First-principles data

At the LDA level, NiPdAuZn3 intermetallic [I4/mmm, tetragonal] (remark: doubtful: it includes the strain energy of another functional's geometry) shows an energy relative to the composition-weighted average of NiAu2Zn3 and NiPd2Zn3 in their P4/mmm forms of -5.679 meV/atom.